Simulation summary

compound & space group & system & functional & remark & result \\
\hline
Ca$_{3}$Fe$_{2}$C$_{2}$H & I$\bar{4}$m2 & - & r2SCAN & - & maximum local magnetic moment 2.51 μB; volume magnetization μ$_{0M}$ 0.00 T; min(E$_{non}$-FM) − E$_{FM}$ -231 meV per magnetic atom \\
calcium copper nickel nitride Ca$_{3}$CuNi$_{2}$N$_{3}$ & Cccm & (001) face & PBEsol & - & specific surface energy 1.38 J m⁻² \\
B1 Be8 C2 N1 & P4/mmm & - & r2SCAN & - & magnetization M 0.00 μB/atom \\
NbMnCo intermetallic & Imma & - & r2SCAN & - & theoretical energy gap 0.00 eV \\
NiMn2O6 & P-31m & - & r2SCAN+U+rVV10 & - & magnetization M 0.67 μB/atom \\
bismuth iridium oxide Bi$_{4}$IrO$_{9}$ & R3 & - & r2SCAN & the magnetic order is undecided & magnetization M 0.00 μB/atom \\
vanadium dioxide & Pbcn & bands: r2scan, kelvin: 600 & r2SCAN+DMFT on the frontier bands at 600 K, paramagnetic & - & long-lived local moment along one axis from paramagnetic DMFT on the frontier bands 0.9 μB \\
Sc2InN2 & P4/nmm & - & r2SCAN & - & magnetization M 0.00 μB/atom \\